When the reaction HfCl4 → HfCl3* + Cl* at a full inhibitor layer of HCOOH (bound by HCOOH + OH* → CHO2* + H2O; 6.7 per nm²), less one molecule per cell, on a-HfO₂ slab with 6.7 surface OH per nm² (1.19 nm² slab cell, gas phase at 10 Pa) is calculated with transition-state theory on r²SCAN+rVV10 (remark: not checked against measurements; from a constrained structure, not a true saddle; one patch of a glass that a learned potential made; with estimated vibrations), the Arrhenius activation energy E_a with the adsorbed state as initial state, T = 250 °C is 0.87 eV, the log10 of the forward prefactor in s⁻¹ at 250 °C, with the adsorbed state as the initial state is 12.7, the log10(k/s⁻¹) from the adsorbed state at 250 °C is 4.3 and the log10(r_fwd / s⁻¹) per site at 250 °C, reverse reaction neglected is 2.8.